* AlV2C (P63/mmc), tin diffusion by exchange with a vacancy, on Al's site, paired with a vacancy of Al: PBEsol on r2SCAN geometries (remark: the same calculation in r2SCAN missed its lab check) Ea for diffusion at constant cv 0.47 eV
* ordered Hf0.5Zr0.5O2 (Pc), complex formed by a carbon substitutional on oxygen and hydrogen in an interstitial position, on the O site with 1 Hf + 2 Zr neighbours at a mean 2.11 Å, net spin 0 μB at charge +1 and 1 μB at charge 0: HISS (remark: a lower electronic state was found; one charge is never the lowest (negative U); the host also self-traps holes; such values missed their lab check) vertical emission energy for recombination of a valence band hole with the defect in charge state 0 1.05 eV
* Si(100)-(2×1), with one H on each dimer atom, then modified (H replaced by I: 6.8 per nm²), recoil ejection of I from the surface, kick along the outward normal to the I atom, which has 1 I-Si bond to the surface and is outermost, 1.18 nm² cell at 0 K: HSE06 on r2SCAN geometries (remark: the same calculation in r2SCAN missed its lab check on differences between elements' cohesive energies) frozen-geometry removal energy E_rem of neutral I 2.71 eV
* diffusion of the pair of substitutional Cu and a vacancy on Si sites along the (103)[010] symmetric tilt grain boundary in C11b WSi2: RPBE (remark: not checked against measurements) migration barrier along [010] 1.71 eV, migration barrier along [-301] 2.76 eV, lowest activation energy for migration along the boundary minus that in the bulk 1.16 eV, migration barrier in the easiest direction minus the bulk's, plus the segregation energy -0.90 eV
* atomic H adsorbed on Si-terminated MnP-type RhSi(011) (axes b < a < c) precovered with 4.4 CH2CHCH2 per nm², 1.58 nm² cell: optB88-vdW//rev-vdW-DF2 (remark: the same calculation in rev-vdW-DF2 missed its lab check on clean surfaces) energy of formation from H2(g) -0.35 eV, adsorption energy relative to that on the clean surface (positive = destabilized) -0.03 eV
* anatase TiO2, cobalt substitutional on titanium, net spin 3 μB at charge 0 and 4 μB at charge -1, in a metastable form at charge 0: HSE (remark: the same atoms are lower as another defect; a lower electronic state was found; such barriers missed their lab check, and real ones can be far lower) ΔEb for electron capture, q = 0 (classical, from potential energy curves along the configuration coordinate) 0.72 eV, non-radiative electron-capture barrier by Marcus theory, starting from charge state 0 0.72 eV
* AlSb, iron in an interstitial position, charge +1, 3 unpaired electrons, no free-carrier scattering: r2SCAN + T-matrix and Boltzmann transport (remark: this method missed its lab check on dopants that give free carriers; the defect's scattering is probably a little low; leaves out scattering by the defect's spin or reorientation) phonon thermal conductivity at room temperature and a defect density of 1 × 10¹⁷ cm⁻³ 62.7 W m⁻¹ K⁻¹, lattice component of the thermal conductivity at room temperature with 1 × 10¹⁸ defects per cm³ 61.8 W m⁻¹ K⁻¹, lattice thermal conductivity (LTC) with 1 × 10^19 defects/cm^3 at room temperature 54.5 W m⁻¹ K⁻¹, lattice contribution to the thermal conductivity at room temperature with 1 × 10²⁰ defects per cm³ 31.7 W m⁻¹ K⁻¹, 300 K lattice thermal conductivity at a defect density of 1E21 cm-3 12.3 W m⁻¹ K⁻¹
* amorphous phase of ZnSnO3, reaction Sn-O + H2O → Sn-OH + H-O of one molecule with one Sn-O bond, at one 2.29 Å bond picked for a low product, with the attacked Sn bonded to 6 O, and the leaving O to 2 Zn and 2 Sn at angles of 97°, 102° and 133° to the bond: rev-vdW-DF2 on r2SCAN+rVV10 geometries (remark: the same calculation in r2SCAN+rVV10 missed its lab check on reaction energies; a learned potential made the glass; other bonds change too; the search is unsure in glasses with a metal; the attacked bond doesn't fully break) ΔEr with respect to the isolated gas molecule and the empty glass host (exothermic if < 0) -0.21 eV
* individual S atom on an uncovered RuAl(110) substrate: RPBE (remark: not checked against measurements) energy change on adsorbing an isolated atom on the surface (negative if bound) -4.778 eV
* the reaction H2* → 2 H* on Ir(111) precovered with 1.2 (Cp) per nm², 1.61 nm² cell: harmonic transition-state theory on optB88-vdW//rev-vdW-DF2 (remark: the same calculation in rev-vdW-DF2 missed its lab check on clean surfaces' barriers; the saddle is mainly another motion than the bond's breaking) log10 of the forward rate coefficient in s⁻¹ at 200 °C 10.8, log10 of the forward rate coefficient in s⁻¹ at 300 °C 11.1, log10 of the forward rate coefficient in s⁻¹ at 400 °C 11.3, log10(k_rev/s⁻¹) at 300 °C, per site at unit coverages 6.1, log10 of the reactive sticking coefficient at 300 °C, neglecting site blocking by the layer -1.0
* amorphous Al2O3 on amorphous SiO2, Al atom (bonded to 1 H at 1.63 Å and 3 O at 1.71 to 1.74 Å; bonded to the added H; 2.3 Å into the amorphous Al2O3 from the interface) at an O vacancy with added 2 H (charge 0; 2.2 Å into the amorphous Al2O3 from the interface) in a stack: r2SCAN ΔSCF on HSE06 geometries (remark: atoms' shifts narrowly missed their lab check; one small model of the interface; the frozen core made Al's shifts 12% off in test molecules) Al 2p binding energy shift relative to the average inside the defect-free amorphous Al2O3 -0.58 eV
* a-InGaZnO (In:Ga:Zn = 2:3:1), Zn atom (neighbours O at 1.88, 1.91, 2.09 and 2.18 Å; nearest metal Ga at 2.90 Å; 5.64 Å from the defect) at an O vacancy with one H 6.0 Å away (charge 0; as H on metal; the missing O was bonded to 1 In and 2 Ga; the metals nearest to the vacant site are In at 2.0 Å, Zn at 2.2 Å, Ga at 2.5 Å, Ga at 3.0 Å and In at 3.1 Å): r²SCAN (remark: not checked against measurements; a learned potential made the glass; the isotropic part lacks core polarization; this form is never the stable one in HSE06) Fermi contact term a_iso for ⁶⁷Zn 27.9 MHz, smallest-magnitude principal value of the ⁶⁷Zn hyperfine tensor 17.4 MHz, principal value of A(⁶⁷Zn) with the second-largest magnitude 26.8 MHz, ⁶⁷Zn hyperfine principal value (largest in magnitude) 39.5 MHz
* HCOOH* dissociation into COOH* + H* on the Rh(111) surface at an acac coverage of 1.3 nm⁻², 1.57 nm² cell, acac: acetylacetonate: harmonic transition-state theory on rev-vdW-DF2 (remark: this method missed its lab check on clean surfaces' barriers) log10 of the forward rate coefficient in s⁻¹ at 200 °C 8.3, log10 of the forward rate coefficient in s⁻¹ at 300 °C 9.0, log10 of the forward rate coefficient in s⁻¹ at 400 °C 9.6, log10(k_rev/s⁻¹) at 300 °C, per site at unit coverages 2.7
* a-InGaZnO (In:Ga:Zn = 5:1:3), In atom (bonded to 5 O and 1 H; to 6 O without the defect; 2.19 Å from the defect) at an O vacancy holding one H (charge +1; as H on metal; the missing O was bonded to 4 In; nearest metals In at 2.0 Å, In at 2.0 Å, In at 2.3 Å, In at 3.6 Å and In at 3.6 Å): LAK on r2SCAN geometries (remark: such values missed their lab check, which had only other elements; a learned potential made the glass) ¹¹⁵In nuclear quadrupole coupling constant (C_Q) 337 MHz
* TaB2 (P6/mmm), bismuth substitutional on tantalum: r²SCAN Bader charge on Bi 1.16 e, Bi magnetic moment 0 μB, defect relaxation volume 11.6 Å3, closest Bi-B contact 2.52 Å, closest Bi-Ta contact 3.13 Å
* AlH(CH3) adsorbate on a NiAl(110) slab with Al/Ni termination and 3.7 preadsorbed C5H5 per nm², 1.64 nm² cell: rev-vdW-DF2 sum of net atomic Bader charges over the adsorbate 0.24 e, Δφ on adsorption -0.02 eV, maximum harmonic vibrational wavenumber of the adsorbate 3010 cm⁻¹
* β-Si3N4 (P63/m), complex formed by a magnesium substitutional on silicon and hydrogen in an interstitial position, net spin 1 μB at charge -2 and 0 μB at charge -3: HSE06 + one-dimensional multiphonon theory (remark: one charge is never the lowest (negative U); it has rearranged away from the named sites; the pair isn't bound at some charges; one vibration describes it poorly; from an extrapolated curve; other routes probably dominate; such values missed their lab check badly, and real capture can be far faster) direct non-radiative multiphonon capture cross-section for holes at room temperature, defect initially in charge state -3 4.3e-19 cm², direct non-radiative multiphonon capture cross-section for holes at 150 K, defect initially in charge state -3 7.4e-19 cm², direct non-radiative multiphonon capture cross-section for holes at 450 K, defect initially in charge state -3 4.2e-19 cm², hole capture coefficient Cp at room temperature by direct multiphonon capture, initial charge state -3 4.9e-12 cm³/s, thermal activation energy of σp near 300 K, hole capture by the defect in charge state -3 -0.01 eV
* alpha-Al2O3 (R-3c), complex formed by a calcium substitutional on aluminum and a silicon substitutional on aluminum, charge -1, spin 1/2, about C1 symmetry, nucleus: Ca with 6 O at 2.06 to 2.29 Å, part of the defect, 3.1 Å from the atom with the most spin: r2SCAN on HSE06 geometries (remark: this charge is never the stable one; the isotropic part lacks core polarization) ⁴³Ca Fermi contact coupling -0.06 MHz, anisotropic ⁴³Ca hyperfine constant b (A∥ = a + 2b) -0.08 MHz
* TS of the ligand exchange PtCl2(CO)2(g) + GeH4(g) → PtHCl(CO)2(g) + GeH3Cl(g), singlet path, step 1 of 2: ωB97X-D3(BJ) platinum–chlorine distance for the bond that the reaction cleaves 2.43 Å, Pt-Cl MBO (bond broken on reaction) 0.64, germanium–hydrogen distance for the bond that the reaction cleaves 1.75 Å, Ge-H MBO (bond broken on reaction) 0.58, Pt–H separation for the bond created by the reaction 1.71 Å, Mayer bond order (MBO) of the Pt–H bond created during the reaction 0.37
* a-SiO2 with a free-OH surface coverage of 1.4 groups/nm², etch step (*O)2SiF2 + HF(g) + H2O(g) → (*O)SiF3 + *OH + H2O(g) (HF breaking the Si-O back bond, with H2O as the proton's relay; once the site has reacted with 1 HF), at the Si that starts bonded to F at 1.58, F at 1.58, O at 1.59 and O at 1.61 Å, whose 1.61 Å bond breaks, 1.45 nm² cell: HSE06-D3(BJ)//r2SCAN+rVV10 with a ωB97M-V cluster correction (remark: not checked against measurements; one patch of a glass that a learned potential made; one site of one small amorphous model; the surface is metastable, as it has a lower form) pre-reaction coadsorption energy of the two molecules (negative values indicate binding) -1.20 eV, reaction energy before product desorption (relative to isolated reactants) -1.41 eV
* Hf(NH2)F4(a) → Hf(NH)F4(a) + H(a) on HfN(100)-Hf/N: harmonic transition-state theory on rev-vdW-DF2 (remark: this method missed its lab check on barriers) log10 of the forward rate coefficient in s⁻¹ at 200 °C 0.5, log10 of the forward rate coefficient in s⁻¹ at 300 °C 2.6, log10 of the forward rate coefficient in s⁻¹ at 400 °C 4.1, log10(k_rev/s⁻¹) at 300 °C, per site at unit coverages -1.4
* amorphous In-Zn-O with In:Zn = 2:1, O atom (bonded to 3 In and 1 Zn at 2.04 to 2.41 Å), defect-free, quenched sample 4: r²SCAN (remark: such values missed their lab check; a learned potential made the glass) ¹⁷O quadrupole coupling constant (C_Q) 4.32 MHz, electric field gradient asymmetry parameter 0.42
* bare AlN(10-10), surface Al atom (bonded to 3 N, and to Cl of the adsorbate; 0.1 Å above the adsorbate-free surface's top heavy atom; one of 5 alike) beside reacted TaCl5 (split into Cl4Ta (on Al and N) and Cl (on Al)), coverage 1.08 per nm²: r2SCAN ΔSCF on r2SCAN+rVV10 geometries (remark: its lab check passed, but had no case like this; its calibration, in a metal, may not carry over; other products may be lower) Al 2p3/2 BE (vs. E_vac of the adsorbate-free surface, one-point calibration to experiment) 78.63 eV
* C on O's site near the interface of amorphous Al2O3 on β-Ga2O3(-201), 3.4 Å into the β-Ga2O3 from interface 1: HSE (remark: one site in one model; includes a wider rearrangement of the stack; an unsure charge correction; its depth differs with its charge; this method missed its lab check) defect transition energy (+4/+2) measured upward from the top of the β-Ga2O3 valence band 2.85 eV
* HfO2 (Pca21), complex formed by a carbon substitutional on oxygen and a titanium substitutional on hafnium, charge +1, spin 1/2, on the O site with 3 Hf at a mean 2.10 Å, about C1 symmetry, nucleus: O with 2 Hf at 2.03 to 2.08 Å and 1 Ti at 2.17 Å, 2.78 Å from the atom with the most spin: HSE (remark: this charge is never the stable one; the electron may be partly the host's own) ¹⁷O hyperfine coupling (Axx + Ayy + Azz)/3 -7.46 MHz, ¹⁷O anisotropic HFCC A_aniso (A∥ = A_iso + 2A_aniso) -3.39 MHz, electric quadrupole interaction constant eQV_zz/h of O-17 -1.80 MHz, asymmetry parameter η 0.86, integrated spin magnetization in the atom's Voronoi volume 0.023 electrons, atomic s spin population ρs (PAW sphere) 0.001 electrons
* Mo(110), with half a layer of O in threefold hollows (2×1), surface Mo atom (bonded to 2 O and 10 Mo, and to O of the adsorbate; 1.0 Å below the adsorbate-free surface's top heavy atom) beside reacted Ti(OiPr)4 (split into C9H21O3Ti (on Mo and O) and C3H7O (on Mo)), coverage 0.55 per nm²: PBEsol ΔSCF on r2SCAN+rVV10 geometries (remark: its lab check passed, but had no case like this; other products may be lower) Mo 3d5/2 BE (vs. EF, one-point calibration to experiment) 228.34 eV, Mo 3d5/2 CLS relative to the substrate component 0.45 eV
* m-ZrO2, complex formed by a fluorine substitutional on oxygen and an yttrium substitutional on zirconium, charge +1, spin 1/2, on the O site with 3 Zr at a mean 2.09 Å, about C1 symmetry, nucleus: F with 2 Zr at 2.13 to 2.29 Å and 1 Y at 2.23 Å, part of the defect, 2.82 Å from the atom with the most spin: HSE integrated spin magnetization in the atom's Voronoi volume 0.002 electrons, l = 1 component of the spin population in the atom's PAW sphere 0.002 electrons
* gaseous ScEt2(OH), name: diethyl(hydroxo)scandium: binary-encounter-Bethe (BEB) theory on Hartree-Fock orbitals with an ωB97M-V threshold (remark: not checked against measurements) total electron-impact ionization cross section at the peak 16.9 Å², peak position of the electron-impact ionization cross section 75 eV
* amorphous Ga-Zn-O with Ga:Zn = 1:2, Ga atom (bonded to 4 O; 3.39 Å from the defect) at interstitial H (charge -1; as H on metal; nearest metals Zn at 1.7 Å, Ga at 1.8 Å, Ga at 2.7 Å, Zn at 2.8 Å and Zn at 3.0 Å): r²SCAN (remark: not checked against measurements; a learned potential made the glass; usually not the lowest form at this charge; includes a lasting rearrangement of the glass; without the cell's charged background, about 0.2 eV higher per unit of positive charge; with the core hole its sign may differ) initial-state Ga 1s core-level shift (CLS) from the mean Ga binding energy in the defect-free film -0.27 eV, defect-induced initial-state shift in the Ga 1s binding energy of the same atom -0.08 eV
* clean Co(0001), C atom (in CH3Al; bonded to 3 H and Al) of reacted AlHMe2 (split into CH3Al (on Co), H (on Co) and CH3 (on Co)), coverage 1.19 per nm²: r2SCAN on r2SCAN+rVV10 geometries (remark: other products may be lower; the hole is probably overscreened in this small cell) C Bader charge (core-hole state, incl. hole charge) -1.35 e, screening electrons gained by the adsorbate with the core hole (Bader count, which overstates charge transfer) 0.85
* In-substituted polar orthorhombic ZrO2 with In on 6.25% of cation sites and 1.56% of the O sites vacant to compensate it, clamped to the polar phase's (001) plane at 0% biaxial strain, in its own lowest orientation, one quasi-random Zr30In2O63 cell: GGA-PBEsol (remark: not checked against measurements) smallest pseudocubic lattice constant 5.060 Å, intermediate pseudocubic lattice constant 5.089 Å, largest pseudocubic lattice parameter 5.257 Å
* amorphous phase of InGaZnO4, reaction Zn-O + CH3OH → Zn-OCH3 + H-O of one molecule with one Zn-O bond, at one 1.99 Å bond picked for a low product, with the attacked Zn bonded to 5 O, and the leaving O to 1 Ga, 2 Zn and 1 In at angles of 88°, 104° and 137° to the bond: r2SCAN on r2SCAN+rVV10 geometries (remark: the same calculation in r2SCAN+rVV10 missed its lab check on reaction energies; a learned potential made the glass; other bonds change too; the search is unsure in glasses with a metal; the molecule splits at another bond first; the attacked bond doesn't fully break) ΔEr with respect to the isolated gas molecule and the empty glass host (exothermic if < 0) 0.65 eV